Computed values

Formula; Space group; System; Functional; Result; experimental value
MgTa2O6; C2/m; no spin; DFT (r2SCAN); "density 6.40 g/cm³; cohesive energy 6.70 eV/atom"; -
NiTa2O6; R3; -; r2SCAN+U; formation energy -2.74 eV per atom; -
TiN; P63/mmc; -; DFT (r2SCAN); "density 4.62 g/cm³; cohesive energy 6.57 eV/atom; states at Fermi level 0.478 per eV per atom"; "TiN (B1, Fm-3m): density 5.39 g/cm³ (298 K, composition about TiN0.97); TiN (cubic, Fm-3m): cohesive energy 6.63 eV per atom (atomization energy from thermochemical data at 298 K)"
VRhGa2; P4/mmm; -; DFT (r2SCAN); "largest atomic moment 2.02 μB; magnetisation 0.00 T; size of the spin polarisation at Fermi level 0.00 %"; -
BNO4; Cc; -; r2SCAN+rVV10; bulk modulus 25 GPa; -
V3Ni2N; P4132; -; DFT (r2SCAN); formation energy -0.61 eV per atom; -
Ca2SnS4; Pbam; -; r2SCAN+rVV10; "density 3.44 g/cm³; energy above competing phases 17 meV/atom; cohesive energy 4.51 eV/atom"; Ca2SnS4 (orthorhombic, Pnma): density 2.9256 g/cm³ (calculated from X-ray cell)
V2SiO4; Fddd; (101) surface; DFT (r2SCAN); surface energy 0.87 J/m²; -
Ba2Sr3Si7; P-62m; (30-32) surface; DFT (r2SCAN); work function 2.89 eV; -
Ga3RhO6; R3; -; HSEsol; net magnetic moment 0.00 μB per atom; -
CaFeRuO4; Pmmn; -; r2SCAN+U; calculated least direct gap 0.25 eV; -
TaVPt6; P4/mmm; (113) surface; DFT (r2SCAN); work function 5.00 eV; -
Ca2MgS3; Pnma; (1 0 1) surface plane; DFT (r2SCAN); surface energy 0.51 J/m²; -
TiMnAuP; P4/mmm; -; r2SCAN+rVV10; volume 15.8 Å³ per atom; -
AgCuO2; C2/m; -; DFT (r2SCAN); net magnetic moment 0.00 μB per atom; -
Ca2TiSe4; P2/c; -; DFT (r2SCAN); volume 26.1 Å³ per atom; -